## Hf3SnO8 in P2, self-trapped electron
DFT-r2SCAN results
self-trapping energy: 0.54 eV
level depth from the CBM (E_CBM − E): 1.91 eV
lattice deformation energy: 1.37 eV
migration barrier: 0.40 eV

## Zn2GaO2N in Cmc21, C on O's site, in equilibrium with the phases into which the crystal would decompose
r2SCAN with HSE06 band edges results
remark: further charges may be stable
midgap formation energy: 4.26 eV

## Ba5Si2N6 in P212121, interstitial N
DFT-HSE06 results
double donor level (2+/+) above E_v: 0.25 eV
double donor level (2+/+) below E_c: 2.22 eV
donor level (+/0) above E_v: 0.76 eV
donor level (+/0) below E_c: 1.71 eV
acceptor level (0/-) above E_v: 1.65 eV
acceptor level (0/-) below E_c: 0.82 eV

## orthorhombic BaSrTa2O7 in Immm, No. 71, (011) slab, terminated by a half-occupied layer of Sr over 2 O, from the bulk band edges
DFT-HSE06 results
IP: 6.80 eV

## orthorhombic Sm3Tl5 in Cmcm, No. 63, (111) slab, terminated by Sm over Sm and 2 Tl
DFT-r2SCAN results
work function: 3.52 eV

## InBr3 in R-3, Mg on In's site
r2SCAN+rVV10 with HSE06 band edges results
remark: further charges may be stable
unpaired electron count at charge 0: 1
unpaired electron count at charge -1: 0.00

## monoclinic Mg2TeSe in Cm, No. 8, Se-site F, Wyckoff position 2a (0.93, 0, 0.29)
DFT-HSE06 results
remark: further charges may be stable
transition level (+/-) above E_v: 2.36 eV
transition level (+/-) below E_c: 0.65 eV

## BaWS4 in P21/c, (011) surface, ending in S over S, Ba, W and S, from the bulk band edges
DFT-HSE06 results
electron affinity χ: 4.03 eV

## rhombohedral InSb2Te4 in R-3m, No. 166, (10-17) slab, terminated by Te over SbTe
r2SCAN+rVV10 results
isotropic surface stress f (tensile positive): 0.1 N/m

## trigonal SrCd2As2 in P-3m1, No. 164, (10-12) slab, terminated by a half-occupied layer of Sr over Cd, from the bulk band edges
DFT-HSE06 results
IP: 3.55 eV

## tetragonal SrSbSe2F in P4/nmm, No. 129, (111) slab, terminated by Sr over Se
r2SCAN+rVV10 results
surface energy σ: 0.48 J m-2

## Ba2AgSi3 in Fddd, interstitial H
r2SCAN with HSE06 band edges results
donor level (+/0) above E_v: 0.16 eV
donor level (+/0) below E_c: 0.01 eV

## rhombohedral PdTe in R3m, No. 160, (11-20) slab, terminated by Te over Pd
DFT-r2SCAN results
work function: 4.94 eV

## 6H-SiC, Si-site B, 2b site (1/3, 2/3, 0.17)
r2SCAN with HSE06 band edges results
remark: further charges may be stable
acceptor level (0/-) above E_v: 0.42 eV
acceptor level (0/-) below E_c: 2.50 eV
experimental value: SiC (6H, P63mc): defect level above the valence band = 350 meV (for B, shallow acceptor), defect level above the valence band = 0.723 eV (for B, acceptor)

## rhombohedral LaAlO3, Al vacancy adjacent to Al-site Mg
DFT-HSE06 results
total magnetization for charge state q = -2: 0 μ_B
total magnetization for charge state q = -4: 0 μ_B

## bixbyite In2O3, V(In)-mediated Sn(In) diffusion, charge state -2
DFT-HSE06 results
remark: r2SCAN's value in the smaller cell, where this and the later corrections are taken, differs from the larger cell's by 0.28 eV; this method missed its lab check
migration energy for three-dimensional diffusion: 2.78 eV

## half-Heusler LiAlGe, Ge-site B
r2SCAN with HSE06 band edges results
acceptor level (0/-) above E_v: 0.02 eV
acceptor level (0/-) below E_c: 0.40 eV

## BeS0.246Se0.754 in F-43m, No. 216, chemically disordered alloy
DFT-HSE06 results
theoretical E_gap with SO coupling: 3.43 eV
theoretical bandgap bowing coefficient b: 0.46 eV

## stillwellite-type BaBPO5, (21-30) slab, terminated by O (out of BO2) over BaPO2 (out of Ba2BP2O2), O, a half-occupied layer of O, BaP, BO (out of BO2), O, 2 O (out of 3 O), O, BO2, BaBPO2 (out of Ba2BP2O2), O, a half-occupied layer of O and BaP, from the bulk band edges
DFT-r2SCAN results
IP: 7.20 eV

## monoclinic BaSn2O2(OH)2 in P21/m, No. 11, O-site N, 2e (0.79, 0.25, 0.71), μ_i from equilibrium with the host's decomposition phases
r2SCAN+rVV10 with HSE06 band edges results
remark: further charges may be stable
ΔE_f(q = +1) with the Fermi energy at the VBM: 2.23 eV
ΔE_f(q = 0) with the Fermi energy at the VBM: 1.94 eV
ΔE_f(q = -1) with the Fermi energy at the VBM: 2.77 eV

## orthorhombic LiEuSb in Pnma, No. 62, (101) slab, terminated by Sb over 2 Eu
r2SCAN+rVV10 results
work function: 2.96 eV

## monoclinic ZrSeS2 in P21/m, No. 11, (102) slab, terminated by a half-occupied layer of S over Se, a half-occupied layer of S and Zr
r2SCAN+rVV10 results
surface energy σ: 0.35 J m-2

## fluorite CaF2, Ca-site Sc
r2SCAN with HSE06 band edges results
luminescence band width at room temperature for capture of a hole by the defect with charge 0: 0.77 eV

## Fe0.5Y0.5Pd3 in Pm-3m, No. 221, chemically disordered alloy
DFT-r2SCAN results
atomic volume: 15.8 Å^3/atom